Simulation summary

orthorhombic NiRuIr [Imm2, No. 44] was studied in DFT (r2SCAN), where its Fermi-level density of states g(EF) in the presence of SOC equals 0.86 per eV per atom and its E_coh with spin-orbit coupling equals 5.70 eV per atom.
Within DFT (r2SCAN), γ′-Ni₃Al [Pm3̄m, No. 221] is found to have an EFG Vzz (Ni) of -1.58 ×10²¹ V/m², a η of the EFG at Ni of 0.00, a magnitude of e²qQ/h at the Ni site of 6.21 MHz, a highest ν_NQR(Ni) of 3.10 MHz and an EFG Vzz (Al) of 0.00 ×10²¹ V/m².
monoclinic Ge₂SiS₄ [P2₁/c, No. 14] was studied in r²SCAN+rVV10, where its energy separation between the two highest valence bands equals 0.00 eV.
Within DFT (r2SCAN), triclinic Zr₃TiMn₈ [P1, No. 1] is found to have a maximum sphere-projected spin moment of 3.25 μ_B.